Calculated properties

A defect pair of Sc substituting for Ga and interstitial N in wurtzite GaN (P6₃mc, hexagonal) (charge 0, spin 1/2, about C1 symmetry, nucleus: Ga with 4 N at 1.93 to 1.96 Å, 4.48 Å from the atom with the most spin) was studied in DD-PBE0 on HSE06 geometries (remark: the isotropic part lacks core polarization), where its ⁶⁹Ga isotropic hyperfine coupling equals 9.91 MHz and its axial hyperfine coupling constant b of ⁶⁹Ga (with A∥ = a + 2b) equals 1.60 MHz.
Within ωB97M-V//ωB97X-D3(BJ), the gas-phase ion-pair formation e⁻ + SeMe(NiPr2) → SeMe⁻ + NiPr2⁺ (rearranged) + e⁻ (remark: not checked against measurements) is found to have a 0 K thermochemical limit for the reaction of 4.88 eV.
A defect pair of Si substituting for Hf and Y substituting for Hf in ferroelectric orthorhombic HfO₂ (charge 0, spin 1/2, about C1 symmetry, nucleus: Y with 8 O at 2.21 to 2.81 Å, part of the defect, 4.44 Å from the atom with the most spin) was studied in DD-PBE0 on HSE06 geometries (remark: a lower, rearranged state exists; the electron may be partly the host's own), where its site spin magnetisation (Voronoi-cell integration) equals 0.000 electrons.
Within r²SCAN with HSE06 band edges, vanadium substituting for Ta in anosovite-type Ta₃N₅ (on the 8f site with 6 N neighbours at a mean 2.09 Å) (remark: this method missed its lab check) is found to have a most positive stable charge state of 4 e and a lowest stable defect charge state of -2 e.
Within r²SCAN with HSE06 band edges, an interstitial Cr atom in ordered Hf₀.₅Zr₀.₅O₂ (P-1, triclinic) (an ordered alloy) (remark: a lower state may be missing; less sure for a partly filled d or f shell; an unsure finite-size correction; the carriers may be the host's own; a charge may not be stable; the host's gap may be too narrow) is found to have a (5+/4+) charge transition level above the VBM of 0.35 eV and a (5+/4+) charge transition level below the CBM of 5.03 eV.
the gas-phase protolysis RhF6 + HN(CH3)2 → Rh(N(CH3)2)F5 + HF was studied in transition-state theory with Eckart tunneling on r²SCAN-D4//ωB97X-D3(BJ) (remark: the same calculation in ωB97M-V missed its lab check on rates; in ωB97M-V at 300 °C it's limited by collisions, so only an upper bound; needs a change of spin, so may be far slower; overstated, as the saddle lies below the reactants), where its log10 of the high-pressure-limit rate constant (cm³ molecule⁻¹ s⁻¹) at 100 °C on the quartet surface equals -9.4, its log10 of the high-pressure-limit rate constant (cm³ molecule⁻¹ s⁻¹) at 200 °C on the quartet surface equals -9.4, its log10 of the high-pressure-limit rate constant (cm³ molecule⁻¹ s⁻¹) at 300 °C on the quartet surface equals -9.4 and its log10 of the high-pressure-limit rate constant (cm³ molecule⁻¹ s⁻¹) at 400 °C on the quartet surface equals -9.4.
Within r²SCAN+rVV10, the reaction Si-H + H2 → Si-H + H2 of one molecule with one Si-H bond in Si₅₂N₅₆H₁₆ model of Si-rich a-SiN:H with 13% hydrogen content (at one 1.49 Å bond picked for a low transition state, with the attacked Si bonded to 1 H, 2 N and 1 Si, and the leaving H to 1 Si) (remark: the glass is a bond-switching model; other bonds change too) is found to have a zero-point correction to ETS, with the free gas and the empty glass as reference of 0.11 eV.
an O vacancy with added H near the interface of amorphous Al2O3 on amorphous SiO2 (5.2 Å into the amorphous Al2O3 from interface 1) was studied in HSE06 (remark: one site in one model; the passivant doesn't stay bonded at the defect; its depth differs with its charge), where its net magnetic moment (spin only) in charge state +3 equals 0.00 μB, its d_min of the H atom (bond to O, q = +3) equals 1.041 Å and its partial charge of the hydrogen atom from intrinsic atomic orbitals, charge state +3 equals 0.38 e.
Within r²SCAN+rVV10, the band of the O-H stretch of hydrogen-bonded OH bonded to Si (the higher in wavenumber of 2 such; one mode per cell) at the reacting site before the step Zr-O-H* + HfCl4 → Zr-O-HfCl3* + HCl (earlier: ZrCl4 binds at O-H and loses Cl as HCl, then H2O replaces the grafted group's Cl with OH, releasing HCl (three times)) on α-cristobalite SiO₂(101) with a single-silanol density of 4.9 nm⁻² (1.6 nm² cell) (remark: such values missed their lab check in r2SCAN+rVV10; rough for a hydrogen-bonded group) is found to have a Morse-corrected vibrational frequency of 3105 1/cm.
Within RPBE//rev-vdW-DF2, the reaction Ir(CH3C(O)CHC(CH2)O)(acac)* → Ir(acac)* + CH3C(O)CHC(CH2)O* on Si-terminated IrSi(011) (axes b < a < c) (acac: acetylacetonate) (remark: the barrier may be far too high, as the path may not begin at the reactant's lowest pose) is found to have an activation energy (Ea) relative to the adsorbed reactant state of 0.52 eV.
An O atom (bonded to 4 In; 2.56 Å from the defect) at an O vacancy holding one H (charge +1; as H on metal; the missing O was bonded to 4 In; nearest metals In at 2.2 Å, In at 2.2 Å, In at 2.5 Å, In at 2.6 Å and Ga at 3.6 Å) in amorphous In-Ga oxide (In:Ga = 2:1) was studied in r2SCAN (remark: not checked against measurements; a learned potential made the glass; without the cell's charged background, about 0.2 eV higher per unit of positive charge; with the core hole its sign may differ), where its initial-state contribution to the O 1s binding energy shift from the average over O atoms in the defect-free film equals -0.04 eV and its ΔEB(O 1s, initial state) with respect to the same site in the defect-free cell equals 0.23 eV.
A defect pair of Ga substituting for Zr and N substituting for O in monoclinic ZrO₂ (in its lowest form at each charge) was studied in HSE06 (remark: the supercell may bias an open shell's anisotropy; not checked against measurements), where its P_min (q = +3, EF at VBM), lowest principal value of the elastic dipole tensor Pij (P > 0 for expansion) equals 3.6 eV, its intermediate principal value of the force dipole tensor (elastic dipole, positive for dilation of the crystal) in the +3 charge state, EF at the valence band top equals 8.6 eV and its maximum eigenvalue of the elastic dipole tensor Pij for q = +3 and EF = E_VBM (positive = expansive) equals 13.4 eV.
A C atom (in C3H8N; bonded to 3 H and C) of the adsorbed product of the step Zr(NEtMe)4 → Zr(NEtMe)3* + NEtMe* on clean TiN(100) slab (coverage 0.86 per nm²) was studied in PBEsol ΔSCF on r²SCAN+rVV10 geometries (remark: its lab check passed, but had no case like this; the product may have lower forms; the hole is probably overscreened in this small cell), where its BE(C 1s) relative to the Fermi edge with single-line experimental calibration equals 285.72 eV.
Ti4 cluster on Rh(111) (lowest heaped or upright form) was studied in PBEsol, where its min. d(Ti–Ti), intracluster equals 2.70 Å, its d_min(Rh_surf) equals 2.34 Å, its overall charge state of the cluster from Bader charge analysis equals 2.69 e, its cluster net spin magnetic moment from Hirshfeld analysis equals 3.5 μB and its binding energy of the cluster to the surface, relative to the free cluster in the same frozen geometry (positive if bound) equals 14.33 eV.
One CO molecule in glassy As₂Se₃ (at one cell's bottleneck, centred 2.27 Å from the nearest atom of the undisturbed glass, closest contact C to As 2.84 Å) was studied in transition-state theory on r²SCAN+rVV10 (remark: not checked against measurements; a learned potential made the glass; one of the path's saddles is unconfirmed, so the barrier may be too low; a lower path may be missing; uncertain by an order of magnitude or more; a real film may be far more permeable), where its log10 of that cell's dilute-gas permeability in mol/(m s Pa) at 25 °C equals -27.3, its log10 of that cell's dilute-gas permeability in mol/(m s Pa) at 200 °C equals -22.9 and its log10 of that cell's dilute-gas permeability in mol/(m s Pa) at 400 °C equals -20.6.
Within LC-ωPBE-D3(BJ)/SMD//B3LYP-D4, the hydrolysis of the Ge-Ge bond in Ge(GeH₃)(OH)₂-GeH₃ (a cluster model of germanium) in aqueous solution (no further explicit waters, etchant at 1 mol/L, direct path with no adduct) (remark: this method missed its lab check; ωB97M-V's barriers for Ge and SiGe are far above those from measured etch rates) is found to have a ΔG‡(25 °C, largest rise from reactants or any earlier minimum) of 182.5 kJ mol⁻¹ and a lg(k/s⁻¹) per bond from Eyring theory in pure H2O at 25 °C of -19.2.
ruthenium migration along a Σ5 [001](310) symmetric tilt grain boundary of bcc-Mo was studied in PBEsol (remark: the same calculation in r2SCAN missed its lab check), where its barrier to ruthenium migration by an interstitial or interstitialcy mechanism along [001] equals 0.80 eV and its barrier to ruthenium migration by an interstitial or interstitialcy mechanism along [1-30] equals 0.80 eV.
Within RPBE, a regular Si–O bond near the m-HfO₂(001)/a-SiO₂ interface (0.6 Å into the amorphous SiO2 from interface 2, total charge 0, reaction: Si-O + H2 → Si-H + H-O) (remark: one path at one site in one model; the bonds that change differ from those named; not checked against measurements) is found to have a ΔE‡ (forward) of 2.94 eV, a reverse activation energy of 0.86 eV and a reaction energy (negative = exothermic) of 2.08 eV.
Within r2SCAN, an In atom (with a share of the trapped electrons; neighbours O at 2.03, 2.11 and 2.27 Å; nearest metal In at 2.73 Å; 4.74 Å from the defect) at interstitial H (charge -1; as a hydroxyl; nearest metals Ga at 2.4 Å, Ga at 2.6 Å, Ga at 2.6 Å, In at 2.7 Å and In at 3.4 Å) in a-InGaO (In:Ga = 1:1) (remark: not checked against measurements; a learned potential made the glass; metals trap two of the electrons, and in HSE06 such forms are almost never as stable as charge +1; without the cell's charged background, about 0.2 eV higher per unit of positive charge; with the core hole its sign may differ) is found to have an initial-state contribution to the In 1s binding energy shift from the average over In atoms in the defect-free film of 0.07 eV and a ΔEB(In 1s, initial state) with respect to the same site in the defect-free cell of 0.00 eV.
the elementary step Si₃H₈* → SiH₃SiHSiH₃* + H* on δ-phase Ni₂Si(100) in the b < a < c axis setting (Ni termination) with Cl pre-adsorbed at 5.7 per nm² (1.05 nm² cell) was studied in harmonic transition-state theory on rev-vdW-DF2 (remark: this method missed its lab check on clean surfaces' barriers), where its lg(k_rev/s⁻¹) at 300 °C, site-normalised, unit coverages equals 7.1 and its base-10 logarithm of the reaction probability per incident gas molecule at 300 °C, if not blocked by the layer equals 0.0.
SiHCl₂ adsorbed on (112)-oriented, Si-terminated tetragonal WSi₂ after predeposition of 14.5 Si atoms per nm² (1.24 nm² cell) was studied in rev-vdW-DF2 (remark: an adsorbed state may be short-lived; the search may have missed a lower arrangement of the layer), where its shortest Si(adsorbate)–Si(surface) bond length equals 2.35 Å, its d(Cl–Si) in the adsorbate equals 2.08 Å and its d(Si–H) in the adsorbate equals 1.49 Å.
Within r²SCAN molecular dynamics, one impact of a neutral 5 eV H atom on pristine Ru(0001) (incident along the normal, on a line that passes 0.77 Å from Ru at the top and 1.30 Å from Ru 2.0 Å below the top, slab at 0 K, depths below the host's highest atom, negative above it) (remark: one trajectory, not a mean; leaves out the loss to the electrons, which may be larger) is found to have a potential energy gain after 11.6 fs of -2.11 eV, a potential energy gain after 15 fs of -1.92 eV, a potential energy gain after 18.4 fs of -2.27 eV, a potential energy gain after 24.1 fs of -0.38 eV, a potential energy gain after 28.1 fs of -0.11 eV and a potential energy gain after 69.4 fs of 0.10 eV.
An O atom (bonded to 3 Ga; 2.37 Å from the defect) at interstitial H (charge -1; as H on metal; nearest metals Ga at 1.5 Å, Ga at 2.5 Å, Ga at 2.8 Å, Ga at 3.0 Å and Ga at 3.1 Å) in a-GaZnO (Ga:Zn = 2:1) was studied in r2SCAN (remark: such values missed their lab check; a learned potential made the glass; usually not the lowest form at this charge), where its ¹⁷O quadrupolar coupling constant C_Q equals 5.51 MHz and its ηQ equals 0.39.
Within r²SCAN+rVV10, MoCl5 adsorbed on amorphous Al2O3 with 7.2 F per nm² (coverage 0.90 per nm², intact) (remark: one small patch, and a learned potential made the glass; the surface is metastable, as it has a lower form; at best metastable, as a reacted form is lower in r2SCAN+rVV10) is found to have a net Bader charge of the adsorbate of 0.01 e, a ΔE_vac on adsorption of -0.67 eV and a modulus of the adsorbate's Hirshfeld-projected spin magnetic moment of 0.97 μB.
one H substituting for O in amorphous In-Sn-Zn oxide (In:Sn:Zn = 4:1:1) (mean over sites) was studied in HSE06 (remark: a learned potential made the glass; not checked against measurements), where its ΔEr per H, empty vacancy (charge 0) + H₂(g) → filled vacancy (charge +1), Fermi level at the conduction-band minimum, negative = exothermic equals -0.57 eV and its ΔEr per H, empty vacancy (charge +2) + H₂(g) → filled vacancy (charge +1), Fermi level at the conduction-band minimum, negative = exothermic equals 0.16 eV.
Within r²SCAN on r²SCAN+rVV10 geometries, a free-standing (001) film of 6 cation layers cut from antipolar orthorhombic (Pbca) Hf0.5Zr0.5O2 (indexed on a 10.0 × 5.2 × 5.1 Å cell, Hf and Zr in alternate planes, bare, doped with 1 La for Hf and 1 interstitial H per 53 Å² cell, dopants in the middle layers) (remark: not checked against measurements; includes a rearrangement of a face) is found to have a solution energy relative to hexagonal La₂O₃, H₂O and monoclinic HfO₂ of 0.441 eV per La and a magnitude of the dopant-induced change in the vacuum potential step across the slab of 0.18 eV.
Within DLPNO-CCSD(T)/CBS//B3LYP-D4 plus ωB97M-V/SMD solvation, the aqueous cleavage of the Si-N bond of SiF2-NH in the ring SiF2NH(SiH2NH) (a cluster model of silicon nitride) by HF with H3O⁺ (3 further explicit waters, etchant at 1 mol/L, its parts already together, associative path) (remark: this method missed its lab check; in ωB97M-V/SMD it lies below a neighboring minimum, so is no barrier from that side) is found to have a ΔG_TS1 referenced to the separate reactants (Si–F bond making and H transfer, T = 25 °C) of 27.2 kJ mol⁻¹.
A Ga atom (bonded to 4 O; to 5 O without the defect; 2.32 Å from the defect) at an O vacancy (charge +2; the missing O was bonded to 2 In, 1 Ga and 1 Zn; nearest metals Zn at 2.3 Å, Ga at 2.3 Å, In at 2.4 Å, In at 2.4 Å and Zn at 3.7 Å) in amorphous InGaZnO4 (cooled at 3 K/ps) was studied in r2SCAN (remark: not checked against measurements; a learned potential made the glass; without the cell's charged background, about 0.2 eV higher per unit of positive charge; with the core hole its sign may differ), where its initial-state contribution to the Ga 1s binding energy shift from the average over Ga atoms in the defect-free film equals 0.14 eV and its ΔEB(Ga 1s, initial state) with respect to the same site in the defect-free cell equals 0.25 eV.
Within transition-state theory on HSE06-D3(BJ)//r²SCAN+rVV10, the reaction O-TiCl3* + H2O → O-TiCl2(OH)* + HCl (co-reactant's ligand exchange; following O-H* + TiCl4 → O-TiCl3* + HCl; the grafted Ti is bonded to two O and one OH of the surface) on amorphous Ta₂O₅ with a surface OH density of 4.7 nm⁻² (1.27 nm² cell) (remark: r2SCAN+rVV10 missed its lab check on barriers; a higher saddle may lie on the way; one patch of a glass that a learned potential made; the barrier may be largely the molecule's release from another site; the products lie above the transition state) is found to have a log10(kf/s⁻¹) at 400 °C starting from the adsorbed pre-reaction complex of 5.3.
atomic Ga on a single HfS₂ sheet (1T polytype, isolated adatom) was studied in transition-state theory on HSE06//r²SCAN+rVV10 with r²SCAN+rVV10's prefactor (remark: the same calculation in r2SCAN+rVV10 missed its lab check on barriers; the program warned about an electronic state; may depend on the cell and k-mesh; only a scale, as the barrier is under 3 kT), where its single-path hopping rate in the most favourable direction at 250 °C equals 1.3e+11 s⁻¹ and its single-path hopping rate in the most favourable direction at 400 °C equals 2.3e+11 s⁻¹.
the reaction SiH3Cl* → SiH2Cl* + H* on Si-terminated MnP-type RhSi(011) (axes b < a < c) precovered with 4.4 PF3 per nm² (1.58 nm² cell) was studied in rev-vdW-DF2 (remark: not checked against measurements; an adsorbed state may be short-lived), where its ΔEr (each adsorbed species calculated separately) equals -0.51 eV.
Within r²SCAN on r²SCAN+rVV10 geometries, an O atom (in C5MoO5; bonded to C; one of 5 alike) of reacted Mo(CO)6 (split into C5MoO5 (on Ge and Si) and CO (on Si)) on bare Si₀.₅Ge₀.₅(100) in the p(2×2) buckled-dimer reconstruction (coverage 0.82 per nm²) (remark: one random arrangement of the alloy; other products may be lower; less sure, as electrons probably drifted into a level that the hole pulls down) is found to have a Bader charge on O in the core-hole state, including the charge of the hole of -0.71 e and an adsorbate Bader electron gain in the core-hole state (overstates charge transfer) of 0.39.